DFT results

According to transition-state theory on rev-vdW-DF2//r²SCAN+rVV10, AlCl3 adsorbed on a full inhibitor layer of (dimethylamino)trimethylsilane (bound by SiMe3(NMe2) → SiC5H14N* + ½ H2; 2.0 per nm²), less one molecule per cell, on bare tungsten(110) (1.48 nm² cell) (remark: not checked against measurements; with estimated vibrations) has a Arrhenius activation energy of molecular desorption (250 °C) of 2.76 eV, a log10 of the rate constant of molecular desorption in s⁻¹ (150 °C) of -16.2, a log10 of the rate constant of molecular desorption in s⁻¹ (250 °C) of -9.9 and a log10 of the rate constant of molecular desorption in s⁻¹ (350 °C) of -5.7.
At the transition-state theory on ωB97M-V//r²SCAN+rVV10 level, MoOF4 adsorbed on a full inhibitor layer of acetic acid (bound by AcOH + OH* → C2H3O2* + H2O; 3.4 per nm²), less one molecule per cell, on a-SiO2 with an OH site density of 4.1 sites/nm² (1.45 nm² cell) (remark: not checked against measurements; one patch of a glass that a learned potential made; the slab has a lower form; with estimated vibrations) shows a Arrhenius activation energy of molecular desorption (400 °C) of 1.05 eV, a log10 of the rate constant of molecular desorption in s⁻¹ (250 °C) of 7.7, a log10 of the rate constant of molecular desorption in s⁻¹ (400 °C) of 10.0 and a log10 of the rate constant of molecular desorption in s⁻¹ (550 °C) of 11.4.
According to transition-state theory on HSE06-D3(BJ)//r²SCAN+rVV10, tricarbonyl(cycloheptatriene)molybdenum adsorbed on a full inhibitor layer of (dimethylamino)trimethylsilane (bound by SiMe3(NMe2) + H* → SiC3H9* + C2H7N; 2.7 per nm²) on amorphous Al2O3 with 7.2 OH per nm² (1.11 nm² cell) (remark: not checked against measurements; one patch of a glass that a learned potential made; the slab has a lower form; with estimated vibrations) has a Arrhenius activation energy of molecular desorption (250 °C) of 0.75 eV, a log10 of the rate constant of molecular desorption in s⁻¹ (150 °C) of 8.9, a log10 of the rate constant of molecular desorption in s⁻¹ (250 °C) of 10.7 and a log10 of the rate constant of molecular desorption in s⁻¹ (350 °C) of 11.8.
At the transition-state theory on r²SCAN+rVV10 level, MoCl5 adsorbed on a full inhibitor layer of pyridine (bound by pyridine → C5H4N* + ½ H2; 4.5 per nm²) on pristine TiN(100) (1.78 nm² cell) (remark: not checked against measurements; each molecule is taken to wait as the bound ion; its electronic state is in doubt; the adsorbed precursor is ionized, so this holds only at about one per cell; with estimated vibrations) shows a Arrhenius activation energy of molecular desorption (400 °C) of 2.37 eV, a log10 of the prefactor of molecular desorption in s⁻¹ (400 °C) of 16.8, a log10 of the rate constant of molecular desorption in s⁻¹ (250 °C) of -6.1, a log10 of the rate constant of molecular desorption in s⁻¹ (400 °C) of -0.9 and a log10 of the rate constant of molecular desorption in s⁻¹ (550 °C) of 2.3.
According to transition-state theory on optB88-vdW//r²SCAN+rVV10, bis(dimethylamino)dimethylsilane adsorbed on amorphous Si3N4 with 4.3 NH2 and 4.3 NH per nm² (1.16 nm² cell) (remark: not checked against measurements; one patch of a glass that a learned potential made; the slab has a lower form) has a Arrhenius activation energy of molecular desorption (250 °C) of 0.81 eV, a log10 of the rate constant of molecular desorption in s⁻¹ (150 °C) of 8.6, a log10 of the rate constant of molecular desorption in s⁻¹ (250 °C) of 10.4, a log10 of the rate constant of molecular desorption in s⁻¹ (350 °C) of 11.7 and a log10 of the rate constant of molecular desorption in s⁻¹ (450 °C) of 12.5.
At the transition-state theory on rev-vdW-DF2//r²SCAN+rVV10 level, SiH4 adsorbed on a-HfO2 with an OH site density of 6.7 sites/nm² (1.19 nm² cell) (remark: not checked against measurements; one patch of a glass that a learned potential made) shows a Arrhenius activation energy of molecular desorption (250 °C) of 0.21 eV, a log10 of the rate constant of molecular desorption in s⁻¹ (150 °C) of 11.8, a log10 of the rate constant of molecular desorption in s⁻¹ (250 °C) of 12.3, a log10 of the rate constant of molecular desorption in s⁻¹ (350 °C) of 12.6 and a log10 of the rate constant of molecular desorption in s⁻¹ (450 °C) of 12.8.
According to transition-state theory on optB88-vdW//r²SCAN+rVV10, trimethylaluminium adsorbed on a full inhibitor layer of butanethiol (bound by BuSH → C4H9S* + ½ H2; 5.7 per nm²), less one molecule per cell, on bare Ru(0001) (1.57 nm² cell) (remark: not checked against measurements; with estimated vibrations) has a Arrhenius activation energy of molecular desorption (250 °C) of 0.44 eV, a log10 of the rate constant of molecular desorption in s⁻¹ (150 °C) of 10.6, a log10 of the rate constant of molecular desorption in s⁻¹ (250 °C) of 11.6 and a log10 of the rate constant of molecular desorption in s⁻¹ (350 °C) of 12.3.
According to transition-state theory on rev-vdW-DF2//r²SCAN+rVV10, (1-ethyl-1,4-cyclohexadiene)(ethylbenzene)ruthenium adsorbed on bare molybdenum(110) (1.12 nm² cell) (remark: this method missed its lab check on desorption; crowded by its periodic images; the adsorbed molecule has a nearly broken bond) has a Arrhenius activation energy of molecular desorption (250 °C) of 4.21 eV, a log10 of the rate constant of molecular desorption in s⁻¹ (150 °C) of -31.7, a log10 of the rate constant of molecular desorption in s⁻¹ (250 °C) of -22.1, a log10 of the rate constant of molecular desorption in s⁻¹ (350 °C) of -15.6 and a log10 of the rate constant of molecular desorption in s⁻¹ (450 °C) of -10.9.